DFT results

Calculations on TaMo<sub>2</sub>SiC<sub>4</sub> [P3m1, no. 156] with SevenNet-l3i5 (machine-learned potential) (remark: doubtful: it relaxed to a cell whose proportions differ from the given one's by over 8%; without LO-TO splitting) yield a maximum zone-center phonon frequency (no LO-TO splitting) of 862 cm⁻¹. With r2SCAN+D4, we obtain for GaB2As3 [P3m1] a calculated bandgap energy of 0.42 eV.